First-principles data

PBEsol ΔSCF on r2SCAN geometries predicts that the Hg(Al) defect in sapphire (aluminum oxide) (charge -1, atom: Al with 6 O at 1.91 to 1.92 Å, 3.0 Å from the defect) (remark: such values missed their lab check, which had only other elements) has a core-level Al 2p binding-energy shift (relative to the perfect crystal) of -0.70 eV.